LAK on r2SCAN geometries gives a Ga atom (bonded to 4 O; 3.59 Å from the defect) at an O vacancy holding one H (charge +1; as H on metal; the missing O was bonded to 1 In and 2 Ga; nearest metals Ga at 1.7 Å, In at 2.2 Å, Ga at 2.8 Å, Ga at 3.0 Å and Ga at 3.3 Å) in amorphous In-Ga mixed oxide with a molar In-to-Ga ratio of 1:5 (remark: such values missed their lab check; a learned potential made the glass; includes a lasting rearrangement of the glass) a gallium-71 quadrupolar coupling C_Q of -9.6 MHz.
r²SCAN gives a Ga atom (bonded to 4 O; 3.29 Å from the defect) at an O vacancy (charge +2; the missing O was bonded to 3 Ga; nearest metals Ga at 2.4 Å, Ga at 2.7 Å, Ga at 2.9 Å, Ga at 3.3 Å and Ga at 3.5 Å) in amorphous oxide with a metal composition of In:Ga:Zn = 1:4:1 (remark: such values missed their lab check; a learned potential made the glass) a gallium-71 quadrupolar coupling C_Q of 23.7 MHz and an EFG asymmetry parameter η of 0.31.
r²SCAN gives a Ga atom (bonded to 5 O; 3.76 Å from the defect) at an O vacancy (charge 0; the missing O was bonded to 2 In and 2 Ga; nearest metals In at 1.8 Å, Ga at 1.8 Å, In at 2.1 Å, Ga at 2.3 Å and Ga at 3.7 Å) in amorphous In-Ga mixed oxide with a molar In-to-Ga ratio of 2:1 (remark: such values missed their lab check; a learned potential made the glass; the sign means little, as η is near 1) a gallium-71 quadrupolar coupling C_Q of 10.8 MHz and an EFG asymmetry parameter η of 0.93.
LAK on r2SCAN geometries predicts that a Ga atom (bonded to 4 O; 3.47 Å from the defect) at interstitial H (charge +1; as a hydroxyl; nearest metals Ga at 2.5 Å, Ga at 2.5 Å, Ga at 3.3 Å, Zn at 3.4 Å and Ga at 3.5 Å) in amorphous oxide with a metal composition of In:Ga:Zn = 1:3:2 (remark: such values missed their lab check; a learned potential made the glass) has a gallium-71 quadrupolar coupling C_Q of 23.2 MHz.
HSE06 on r2SCAN geometries gives a Ga atom (bonded to 5 O; 3.87 Å from the defect) at an O vacancy (charge +2; the missing O was bonded to 3 Ga; nearest metals Ga at 2.4 Å, Ga at 2.7 Å, Ga at 2.8 Å, Ga at 3.0 Å and Ga at 3.0 Å) in non-crystalline Ga2O3 (remark: such values missed their lab check; a learned potential made the glass; the sign means little, as η is near 1) a gallium-71 quadrupolar coupling C_Q of -20.5 MHz.
HSE06 on r2SCAN geometries gives a Ga atom (bonded to 5 O; 3.29 Å from the defect) at interstitial H (charge +1; as a hydroxyl; nearest metals Ga at 2.5 Å, In at 2.6 Å, Ga at 2.6 Å, In at 2.7 Å and In at 2.9 Å) in amorphous In-Ga mixed oxide with a molar In-to-Ga ratio of 1:2 (remark: such values missed their lab check; a learned potential made the glass) a gallium-71 quadrupolar coupling C_Q of -14.4 MHz.
LAK on r2SCAN geometries gives a Ga atom (with a share of the trapped electrons; neighbours O at 1.91, 1.93 and 1.98 Å; nearest metal Ga at 2.45 Å; 2.26 Å from the defect) at an O vacancy holding one H (charge -1; as H on metal; the missing O was bonded to 2 In and 2 Ga; nearest metals Ga at 2.3 Å, In at 2.3 Å, Ga at 2.5 Å, In at 2.7 Å and Ga at 2.8 Å) in amorphous In-Ga mixed oxide with a molar In-to-Ga ratio of 1:1 (remark: such values missed their lab check; a learned potential made the glass; it may ionize in a larger cell; metals trap two of the electrons, and in HSE06 such forms are almost never as stable as charge +1) a gallium-71 quadrupolar coupling C_Q of -29.9 MHz and an EFG asymmetry parameter η of 0.31.
r²SCAN predicts that a Ga atom (bonded to 4 O; 3.50 Å from the defect) at interstitial H (charge -1; as a hydroxyl; nearest metals Ga at 2.5 Å, Zn at 2.5 Å, Zn at 2.5 Å, Ga at 3.0 Å and Ga at 3.0 Å) in amorphous Ga-Zn mixed oxide with a molar Ga-to-Zn ratio of 2:1 (remark: such values missed their lab check; a learned potential made the glass; metals trap two of the electrons; includes a lasting rearrangement of the glass) has a gallium-71 quadrupolar coupling C_Q of -12.5 MHz and an EFG asymmetry parameter η of 0.67.